First-principles data

YCuO3 in R-3c, no. 167, +1.6% (0001) biaxial strain, out-of-plane dimension fixed | HSE12s | computed band gap 0.00 eV
Mn8Cr in I4/mmm, no. 139 | DFT-PBEsol | volume 10.6 Å³/atom
RuPd4NiSi3 in Amm2 | DFT-r2SCAN | lowest optical phonon at the zone centre (negative if imaginary) 63.09 cm⁻¹
Hf2MoTiO8 in C222, no. 21 | DFT (LDA) (remark: doubtful: it includes the strain energy of another functional's geometry) | energy of formation -3.39 eV/atom
Al3Se2S in C2/m, no. 12, Immm ordering | DFT-r2SCAN | volume 19.1 Å³/atom
Pb7Si2C3 in P3m1 | DFT-PBEsol | density of states within about 0.4 eV of the Fermi level 0.412 states/eV per atom
Ti5Co3 in P4/mmm, no. 123, at 3 GPa | DFT-r2SCAN | density of states within about 0.2 eV of the Fermi level 0.685 states/eV per atom | spin polarisation near the Fermi level 17.44 % | largest spin moment on one atom 1.295 μB
W2Mn3Co in R-3m, no. 166, lattice fixed to that of Nb2Mn3Co | DFT-r2SCAN | density of states within about 0.2 eV of the Fermi level 1.043 states/eV per atom
Gd2CuPtAl8Ge4 in C2/m, no. 12 | DFT-r2SCAN | energy of formation -0.58 eV/atom
W4Mo3 in I4/mmm, -1% uniaxial strain along [110] | PET-MAD-S 1.6 (machine-learned potential) | energy relative to the unstrained cell 1.435 meV/atom | uniaxial stress, positive in tension -2.835 GPa
CaK2Se2 in P-3m1, -0.8% biaxial strain in the (10-10) plane | DFT-PBEsol | volume 30.3 Å³/atom
spinel CdIn2O4 in Fd-3m, no. 227, at 12 GPa | DFT (LDA) | computed smallest direct gap 1.264 eV
Cd3S2Se in R3m, no. 160 | rev-vdW-DF2 | mean electron mass 0.08 m_e
Pb5Se2I6 in C2/m, no. 12 | rev-vdW-DF2 | energy of formation -0.79 eV/atom
TaOI3 in C2/m | r2SCAN+D3(BJ) (remark: doubtful) | hole mass (harmonic mean over directions) 0.859 m_e
Zn3In2Se6 in R3, +2.25% uniaxial strain along [11-20], other dimensions held | HSE12 | computed smallest direct gap 2.166 eV